Computed values

amorphous SiBCN (hydrogen content 8 at.%, cell composition Si₂₈B₂₄N₅₄C₈H₁₀), reaction Si-N + CH3OH → Si-OCH3 + H-N of one molecule with one Si-N bond, at one 1.77 Å bond picked for a low transition state, with the attacked Si bonded to 3 N and 1 C, and the leaving N to 1 H, 1 B and 1 Si at angles of 108° and 146° to the bond | r2SCAN+rVV10 (remark: barely checked against measurements; the glass is a bond-switching model; other bonds change too; this glass's gap and easiest reactions may be those of defects; probably about 0.2 eV too low, to judge by coupled cluster on molecules) | saddle-point energy (isolated molecule + pristine glass taken as zero) -0.19 eV | energy barrier relative to the most stable pre-reaction complex at the bond 0.13 eV